| Formula | Symmetry | Case | Functional | Result |
|---|---|---|---|---|
| ZnInCd3 | Cm, No. 8 | - | HSE06 | volume 23.7 Å³/atom |
| BaAu2O4 | I4_1/a, No. 88 | - | HSE06 | computed band gap 3.10 eV |
| In2Al3As3P2 | R3m, No. 160 | (0001) plane strained biaxially by +0.5% | r2SCAN | lowest optical phonon at the zone centre (negative if imaginary) 43.56 cm⁻¹; mean electronic relative permittivity 8.838; long-wavelength refractive index (mean over directions) 2.973 |
| RuCuZn | P4/nmm, No. 129 | - | HSE06 | computed band gap 0.00 eV |